DFT results

GdSi2 [P6/mmm] | r2SCAN | DOS at E$_{F}$ 0.34 per eV per atom
Ba$_{2}$Mn$_{2}$As$_{2}$O [C2/m, monoclinic] | GW (G0W0 from r2SCAN) | calculated energy band gap 1.59 eV
Co6AlSi [P4/mmm] | r2SCAN | saturation magnetization 1.20 T | spin polarization at E$_{F}$ -24 %
BiVO$_{3}$ [P2$_{1}$/c, monoclinic] | r2SCAN+U shifted to the HSE06 gap | refractive index at 589 nm for light polarized nearly perpendicular to the ab plane 2.53 | n(589 nm) at 10° from the a axis 2.69 | index of refraction for b-polarized light (589 nm) 2.72
HfCu$_{6}$Ga$_{6}$ [Immm, orthorhombic] | r2SCAN | DOS at E$_{F}$ 0.21 per eV per atom
Li$_{2}$AgReCl$_{8}$ [P2/m, monoclinic] | r2SCAN+rVV10 | separation of the two highest valence bands in the VBM spin channel 0.17 eV
Ba$_{4}$As [Cm, monoclinic] | r2SCAN+rVV10 | stiffness coefficient c$_{46}$ 1.3 GPa
Ag6In3Al [P21/m] | r2SCAN | ω$_{p}$ 6.17 eV | rms electron group velocity at E$_{F}$ 9.41 ×10⁵ m/s | ρ$_{0λ}$ product 13.1 ×10⁻¹⁶ Ω m² | smallest principal plasma frequency 5.73 eV | plasma frequency along the direction where it is highest 6.67 eV | ρ$_{0λ}$ along the best axis 11.7 ×10⁻¹⁶ Ω m²
ZnSnP$_{2}$O$_{7}$ [P$\bar{1}$, triclinic] | r2SCAN | shortest P–O distance 1.50 Å | shortest Zn–O distance 1.91 Å | shortest Sn–O distance 2.17 Å
Rb$_{2}$SrCr$_{3}$H$_{12}$ [R$\bar{3}$m, rhombohedral] | HSE06 | calculated energy band gap 0.00 eV
CaPdPtIn$_{2}$ [P4/nmm, tetragonal] | r2SCAN | Re(ε) at 633 nm -12 | imaginary part of the dielectric constant at a wavelength of 633 nm 12
Y3Co4Si4 [I-43m] | r2SCAN | zz component of the Si electric-field-gradient tensor in its principal axis system -4.33 ×10²¹ V/m² | η$_{Q}$(Si) 0.00
Y$_{2}$Pt$_{4}$Al$_{3}$ [Cmce, orthorhombic] | r2SCAN | reflectance at a wavelength of 450 nm 44 % | reflectance at a wavelength of 550 nm 51 % | reflectance at a wavelength of 633 nm 54 % | reflectance at a wavelength of 650 nm 54 %
C$_{9}$H$_{22}$ClNO$_{6}$ [P$\bar{1}$, triclinic] | r2SCAN+rVV10 | average electron effective mass 1.90 m_e
Tl2PbCeSe4 [P2/m] | r2SCAN+rVV10 | formation energy -1.05 eV atom⁻¹
Rb2Cd3Cl8 [C2/m] | r2SCAN+rVV10 | average electron effective mass 0.47 m_e
PdAg3Au2 [P6/mmm] | r2SCAN | σ$_{abs}$/V for a small spherical nanoparticle in water at λ = 400–700 nm 26 μm²/μm³ | σ$_{abs}$/V for a small spherical nanoparticle in water at λ = 700–1350 nm 4.7 μm²/μm³
Ti$_{2}$NbC [R$\bar{3}$m, rhombohedral] | r2SCAN | reflectance at a wavelength of 450 nm 45 % | reflectance at a wavelength of 550 nm 46 % | reflectance at a wavelength of 633 nm 50 % | reflectance at a wavelength of 650 nm 52 %
Ca$_{2}$Pd$_{3}$O$_{8}$ [R$\bar{3}$m, rhombohedral] | r2SCAN + spin-orbit coupling | valence-band spin splitting Δ$_{v}$ 0.00 meV | linear-in-k valence-band spin-splitting parameter 0.00 eV Å | SOC-induced conduction-band spin splitting 0.00 meV | conduction band spin splitting parameter α$_{c}$ 0.00 eV Å
Ba$_{3}$Mn$_{2}$PtO$_{9}$ [R$\bar{3}$m, rhombohedral] | r2SCAN+U | net magnetic moment μ 0.00 Bohr magnetons per atom
Zr$_{2}$Fe$_{5}$B$_{4}$ [Fmmm, orthorhombic] | r2SCAN | saturation magnetization 0.40 T | spin polarization at E$_{F}$ 3 %
NiRhPt [Cm, monoclinic] | r2SCAN | ω$_{p}$ 5.27 eV | rms electron group velocity at E$_{F}$ 3.55 ×10⁵ m/s | ρ$_{0λ}$ product 7.15 ×10⁻¹⁶ Ω m² | smallest principal plasma frequency 4.45 eV | plasma frequency along the direction where it is highest 5.79 eV | ρ$_{0λ}$ along the best axis 6.19 ×10⁻¹⁶ Ω m²
MoPt6In [P4/mmm] | r2SCAN | reflectance at a wavelength of 450 nm 64 % | reflectance at a wavelength of 550 nm 64 % | reflectance at a wavelength of 633 nm 63 % | reflectance at a wavelength of 650 nm 62 %
Au8InSi2 [C2/m] | r2SCAN | Re(ε) at 633 nm -13 | imaginary part of the dielectric constant at a wavelength of 633 nm 22